Q: What does r²SCAN give for the (211) surface of Sn$_{5}$In$_{3}$Li$_{3}$ in P$\bar{4}$3m?
A: The surface formation energy is 0.61 J/m2.

Q: What does r²SCAN+rVV10 give for Cr$_{2}$Ge$_{3}$O$_{10}$ in Cm?
A: The formation energy per atom is -2.01 eV per atom.

Q: What does r²SCAN+rVV10 give for Ag$_{2}$Ge$_{2}$RuS$_{5}$ in R$\bar{3}$m?
A: The magnetization M is 0.00 μB per atom.

Q: What does HSE06 give for IrCd$_{3}$O$_{6}$ in P2$_{1}$/c?
A: The theoretical direct gap E$_{g}$^dir is 1.53 eV.

Q: What does r²SCAN give for Zn$_{4}$Mg$_{4}$CaP$_{6}$ in P$\bar{3}$m1?
A: The magnetization M is 0.00 μB per atom.

Task: estimate the r²SCAN+U result for NiTl$_{2}$GeO$_{5}$ in P2$_{1}$/m.
Answer: magnetization M 0.00 μB per atom

Task: estimate the r²SCAN result for AuScSi in F$\bar{4}$3m.
Answer: magnetization M 0.00 μB per atom

Q: What does r²SCAN give for Sn$_{4}$Rh$_{3}$Fe$_{4}$Ti$_{4}$ in P$\bar{4}$3m?
A: The volume is 15.8 Å³/atom.

Task: estimate the a fit to the RPA's screening (on r²SCAN's bands) result for InLi$_{3}$P$_{2}$ in I$\bar{4}$2d.
Answer: screening wave vector 1.16 Å⁻¹

Task: estimate the r²SCAN result for NiMnSc$_{4}$ in F$\bar{4}$3m.
Answer: D$_{calc}$ 4.01 g/cm^3, cohesive energy per atom 4.19 eV per atom and N(E$_{F}$) 1.272 per eV per atom

Q: What does r²SCAN+rVV10 give for NiSn2Te3 in Cm?
A: The formation energy per atom is -0.24 eV per atom.

Q: What does r²SCAN give for Mg$_{3}$B$_{6}$C$_{8}$ in C2/c?
A: The shear modulus of elasticity is 113 GPa and the Young's modulus E is 272 GPa.

Task: estimate the r²SCAN result for Bi3HfIr4O14 in R-3m (remark: the magnetic order is undecided).
Answer: largest site-resolved magnetic moment 0.06 μB, magnetization 0.02 T, unsigned degree of spin polarisation at E$_{F}$ 14 % and energy by which FM order is favored over the best competing order 1 meV per magnetic atom

Task: estimate the r²SCAN result for Be4BO4N in Cmc21.
Answer: D$_{calc}$ 3.12 g/cm^3, energy relative to competing phases 68 meV per atom and cohesive energy per atom 6.34 eV per atom

Q: What does r²SCAN give for the (01$\bar{1}$2) surface of Cr$_{2}$NbC$_{2}$ in P$\bar{3}$m1?
A: The surface formation energy is 1.88 J/m2.

Q: What does HSE06 give for Sc$_{3}$FeCu$_{2}$O$_{7}$ in R3m?
A: The volume is 12.2 Å³/atom.

Q: What does r²SCAN+rVV10 give for TaRuHfO$_{7}$ in P2/c?
A: The formation energy per atom is -2.57 eV per atom.

Task: estimate the r²SCAN result for the (112) surface of Pd$_{5}$Ni$_{2}$Sb in I4/mmm.
Answer: surface formation energy 1.46 J/m2

Task: estimate the r²SCAN+DMFT at 600 K with a fixed double counting, paramagnetic result for Ni$_{4}$CoAc in Cmmm (double counting: fixed, bands: r2scan, kelvin: 600).
Answer: energy gap from paramagnetic DMFT 0.0 eV, maximum single-axis long-lived local moment of the paramagnetic phase from DMFT 0.68 μB and largest equal-time local moment ⟨m_z²⟩^(1/2) from dynamical mean-field theory (DMFT) 1.51 μB

Q: What does r²SCAN give for CoPd in P4/mmm?
A: The volume is 13.1 Å³/atom.

Q: What does r²SCAN give for Cu$_{2}$NbHf in Pm?
A: The D$_{calc}$ is 10.56 g/cm^3, the energy relative to competing phases is 47 meV per atom, the cohesive energy per atom is 5.23 eV per atom and the N(E$_{F}$) is 0.63 per eV per atom.

Q: What does r²SCAN+rVV10 give for Li$_{5}$AsO in C2/c?
A: The formation energy per atom is -1.29 eV per atom.

Task: estimate the r²SCAN+rVV10 result for V$_{2}$AsSe$_{2}$ in C2/m.
Answer: volume 18.8 Å³/atom

Q: What does r²SCAN give for Mg2Ge2O4(O2) in Pmma?
A: The magnetization M is 0.00 μB per atom.